Computed values

crystal & space group & system & method & remark & result \\
\hline
ML SnSe2 atop polar ML CuBiP2Se6 & - & √3×√3 on 1×1 cells, rotated by 30°, the polar layer strained to fit & r2SCAN+rVV10 & not checked against measurements & equibiaxial strain in the CuBiP2Se6 layer 0.78 %; absolute value of the vacuum potential step across an isolated CuBiP2Se6 layer held at this lattice 0.280 V; equibiaxial strain in the SnSe2 layer 0.00 % \\
organosilicate glass (SiCOH) with CH3/Si = 1 (Si22C22O33H66 model) & - & reaction Si-CH3 + H2S → Si-SH + CH4 of one molecule with one Si-CH3 bond, at a representative bond of 1.84 Å, the attacked Si has O at 1.63, 1.63 and 1.63 Å and C at 1.84 Å, the leaving C has 3 H and 1 Si at angles of 111°, 111°, 111° to the bond & transition-state theory on r2SCAN+rVV10 & not checked against measurements; the glass is a bond-switching model; no tunnelling or back reaction & log10 prefactor (s⁻¹, incl. ZPE term, 25 °C) 12.1; log10 of the rate constant in s⁻¹ from the pre-reaction complex at 400 °C -6.4; lg r at 400 °C (reaction frequency r per bond in s⁻¹, gas uptake equilibrated at 1 bar) -13.2; log10 prefactor (s⁻¹, incl. ZPE term, 400 °C) 11.7; log10 of the rate constant in s⁻¹ from the pre-reaction complex at 900 °C 1.2; lg r at 900 °C (reaction frequency r per bond in s⁻¹, gas uptake equilibrated at 1 bar) -5.3 \\
amorphous indium gallium zinc oxide with an atomic ratio of In:Ga:Zn = 4:1:1 & - & O atom (neighbours Zn at 2.00 Å (which has 4 O), In at 2.14 Å (6 O), In at 2.18 Å (6 O), In at 2.18 Å (5 O)), pristine structure from quench run 5, 1 eV line broadening, absolute energy scale set by the measured peak of ZnO & r2SCAN with half a core hole & not checked against measurements; a learned potential made the glass & σ_peak (O K-edge absorption, 1st of 3 peaks) 0.87 Mb; maximum cross-section σ_max of O K-edge absorption peak 2 of 3 0.81 Mb; maximum cross-section of the 3rd of 3 peaks in the O K-edge absorption spectrum 0.94 Mb \\
gas-phase ion-pair formation e⁻ + SeCl(OSiMe3) → Se(OSiMe3)⁺ + Cl⁻ + e⁻ & - & - & B2GP-PLYP-D3(BJ)//ωB97X-D3(BJ) & not checked against measurements & thermodynamic threshold energy at 0 K 7.04 eV \\
clean RuAl(110) surface & - & C atom (bonded to H and 2 C, and to Al of the surface) of intact adsorbed phenol, θ = 1.00 nm⁻² & RPBE ΔSCF on r2SCAN+rVV10 geometries & its lab check passed, but had no case like this & binding energy of the C 1s photoemission line (zero at the Fermi level, calibrated using one measured line) 284.27 eV \\
amorphous indium gallium zinc oxide with an atomic ratio of In:Ga:Zn = 3:1:1 & - & Ga atom (bonded to 5 O; 3.75 Å from the defect) at interstitial H (charge -1; as H on metal; nearest metals Zn at 1.6 Å, Ga at 1.8 Å, In at 3.1 Å, In at 3.3 Å and In at 3.3 Å) & r2SCAN meta-GGA & not checked against measurements; a learned potential made the glass; usually not the lowest form at this charge; without the cell's charged background, about 0.2 eV higher per unit of positive charge; with the core hole its sign may differ & initial-state ΔBE(Ga 1s) vs. the Ga mean in the defect-free film -0.35 eV; initial-state Ga 1s core-level binding energy shift relative to the same atom in the defect-free structure -0.10 eV \\
Zn in place of one Zr atom 4.6 Å below the Si-terminated ZrSi2(021) surface & - & axes c < a < b, Zn relaxes off the site & BEEF-vdW on rescaled rev-vdW-DF2 geometries & the same calculation in rev-vdW-DF2 missed its lab check on pure metals & reaction energy ΔE for host + Zn(s) → Zn-substituted host + Zr(s) 4.08 eV \\
pyrrole adsorbed on bare monoclinic HfO2(-111) & - & coverage 0.76 per nm², intact & r2SCAN+rVV10 & - & shortest bond from adsorbate C to surface Hf 2.94 Å; shortest N-H···O hydrogen bond length, from adsorbate H to acceptor O 1.74 Å; largest-magnitude change in N-H bond length on adsorption (signed) 0.032 Å; maximum change in C–C bond length upon adsorption 0.016 Å; largest-magnitude change in C-N bond length on adsorption (signed) -0.014 Å \\
vacuum-separated ZrO2 (111) slab containing 6 cation planes and constructed from the non-centrosymmetric orthorhombic structure (space group Pca2_1) & - & polar axis c, 1 × (OH⁻ on +P face, H⁺ on −P face) per 46 Å² cell, 2 Y on Zr sites and 1 O vacancy per cell, dopants in the outermost cation plane on the positive side & r2SCAN on r2SCAN+rVV10 geometries & the same calculation in r2SCAN+rVV10 missed its lab check; includes a lasting rearrangement of the host & E_seg (vs. film center, negative = favorable) -1.009 eV per Y \\
monoclinic ZrO2 & P21/c & Nb on Zr's site next to a vacancy of O, charge -2, spin 1/2, on the O site with 4 Zr at a mean 2.21 Å, about C1 symmetry, nucleus: Nb with 6 O at 2.07 to 2.36 Å, part of the defect and with the most spin & DD-PBE0 on HSE06 geometries & transition-metal guests' couplings missed their lab check; much of the isotropic part may be the PAW potential's error; the PAW potential put a test molecule's isotropic part far off; the orbital term is left out, and may be large & A_iso(⁹³Nb) -186 MHz \\
zinc-blende SiGe & F-43m & interstitial vanadium (V, which isn't a vacancy), an ordered alloy, charge 0, spin 1/2, about C3v symmetry, nucleus: Ge with 4 Si at 2.40 to 2.48 Å and 1 V at 2.78 Å, 2.78 Å from the atom with the most spin, mean of 3 alike & DD-PBE0 on HSE06 geometries & the ground state is unsure & atomic spin population (Voronoi partitioning) 0.039 electrons \\
gaseous Mg(iPr-amd) & - & name: (N,N'-diisopropylacetamidinato)magnesium & G0W0@ωB97X-D3(BJ)//ωB97X-D3(BJ) & not checked against measurements & binding energy of occupied level 1 counted down from the HOMO, degenerate levels counted once 6.1 eV; binding energy of occupied level 2 counted down from the HOMO, degenerate levels counted once 7.7 eV; binding energy of occupied level 3 counted down from the HOMO, degenerate levels counted once 10.3 eV; binding energy of occupied level 4 counted down from the HOMO, degenerate levels counted once 10.4 eV; binding energy of occupied level 5 counted down from the HOMO, degenerate levels counted once 10.5 eV; binding energy of occupied level 6 counted down from the HOMO, degenerate levels counted once 11.2 eV \\
uncovered (111) face of CoSi2 with a terminal silicon–cobalt–silicon trilayer & - & C atom (in CH3; bonded to 3 H, and to Si of the surface) of reacted AlMeCl2 (split into AlCl2 (on Co) and CH3 (on Si)), θ = 0.91 nm⁻² & PBEsol ΔSCF on r2SCAN+rVV10 geometries & not checked against measurements; other products may be lower & core-level C 1s binding-energy shift (relative to C bonded to 3 H and Al in gaseous AlMeCl2, after adding the adsorbate-free surface's work function) -2.16 eV \\
iron adatom on tungsten (100) & - & - & RPBE & the same calculation in r2SCAN+rVV10 missed its lab check on metal adatoms & atomic adsorption energy with respect to the isolated atom (negative means binding) -4.353 eV \\
bare wurtzite ZnO(10-10) & - & surface O atom (bonded to H and 3 Zn; level with the adsorbate-free surface's top heavy atom) beside the adsorbed product of the step MeOH → OMe* + H* (MeOH dissociates at a bond to H), coverage 0.75 per nm² & PBEsol ΔSCF on r2SCAN+rVV10 geometries & the product may have lower forms & O 1s core-level binding energy (CLBE, from the surface's pre-adsorption vacuum level, aligned to one measured peak) 537.50 eV; O 1s binding energy shift relative to the substrate peak 1.89 eV \\
interstitial H in amorphous In-Hf oxide (In:Hf = 5:1) & - & mean over samples & HSE06 hybrid DFT & a learned potential made the glass; not checked against measurements; the RPA puts such levels lower in energy & +1/-1 charge-state transition level measured downward from the CBM (each charge at its preferred site, non-hydride configurations excluded at -1) -0.98 eV \\